Within r2SCAN+U, Bi₂Cu₅B₄O₁₄ (P1̄, no. 2) is found to have a bulk modulus of 67 GPa.
stannite Cu₂BeSnS₄ was studied in r2SCAN meta-GGA, where its bulk modulus equals 82 GPa.
Within r2SCAN meta-GGA, Cs₃BP₂ (C2/c, no. 15) is found to have a bulk modulus of 16 GPa.
Sr₂PBr (R3̄m, no. 166) was studied in r2SCAN+rVV10, where its bulk modulus equals 35 GPa.
Within r2SCAN meta-GGA, chalcopyrite CuBS₂ is found to have a bulk modulus of 123 GPa.
SrSb3 (C2/m) was studied in r2SCAN meta-GGA, where its bulk modulus equals 31 GPa.
Mg₃Nb₆O₁₁ (P3̄m1, no. 164) was studied in r2SCAN meta-GGA, where its bulk modulus equals 197 GPa.
Li₄Ba₃As₄ (Immm, no. 71) was studied in r2SCAN+rVV10, where its bulk modulus equals 41 GPa.
Within r2SCAN meta-GGA, MnFeSn (P-3m1) is found to have a bulk modulus of 100 GPa.
CaRu₆P₄ (P6̄m2, no. 187) was studied in r2SCAN meta-GGA, where its bulk modulus equals 236 GPa.
Ta5Mo4Fe (R-3m) was studied in r2SCAN meta-GGA, where its bulk modulus equals 227 GPa.
Within r2SCAN meta-GGA, Mg₂InTaO₆ (R3, no. 146) is found to have a bulk modulus of 169 GPa.
Sc₃BO₆ (Pnma, no. 62) was studied in r2SCAN meta-GGA, where its bulk modulus equals 177 GPa.
Within r2SCAN+U, KVO₂(SO₄) (P2₁/c, no. 14) is found to have a bulk modulus of 10 GPa.
GdCu₆O₈Cl (Fm3̄m, no. 225) was studied in r2SCAN+U, where its bulk modulus equals 151 GPa.
Within r2SCAN meta-GGA, SrTi₂As₂O (P4/mmm, no. 123) is found to have a bulk modulus of 77 GPa.
Within r2SCAN+U, Ca₃Fe₂Re₂O₁₂ (P1, no. 1) is found to have a bulk modulus of 128 GPa.
HfMoTc (Cmcm, no. 63) was studied in r2SCAN+rVV10, where its bulk modulus equals 223 GPa.
Within r2SCAN meta-GGA, Pt₂In₃ (P3̄m1, no. 164) is found to have a bulk modulus of 128 GPa.
Within r2SCAN+rVV10, Ba₄Sb₂O (I4mm, no. 107) is found to have a bulk modulus of 37 GPa.
Within r2SCAN meta-GGA, ZrVSi (P4/nmm, no. 129) is found to have a bulk modulus of 153 GPa.
Within r2SCAN+rVV10, AgIn5Se8 (P-42m) is found to have a bulk modulus of 34 GPa.
Within r2SCAN meta-GGA, Zr₄FePt (I422, no. 97) is found to have a bulk modulus of 124 GPa.
Sc₃Co₄P₄ (Immm, no. 71) was studied in DFT (PBEsol), where its bulk modulus equals 187 GPa.
Within r2SCAN meta-GGA, Ce₃Pt₃Sb₄ (I4̄3d, no. 220) is found to have a bulk modulus of 103 GPa.
Li₂MgH₄ (Cmmm, no. 65) was studied in r2SCAN+rVV10, where its bulk modulus equals 30 GPa.
Li6MgPd12 (R-3) was studied in r2SCAN+rVV10, where its bulk modulus equals 112 GPa.
Ge₂WO₅ (P2₁/c, no. 14) was studied in r2SCAN+rVV10, where its bulk modulus equals 22 GPa.
CoRu₃ (Pmmn, no. 59) was studied in r2SCAN meta-GGA, where its bulk modulus equals 286 GPa.
TiRuSi (Pnma, no. 62) was studied in r2SCAN+rVV10, where its bulk modulus equals 206 GPa.
Within DFT (PBEsol), InSnBi (Pnma, no. 62) is found to have a bulk modulus of 47 GPa.
LuTiSbO6 (P312) was studied in r2SCAN meta-GGA, where its bulk modulus equals 170 GPa.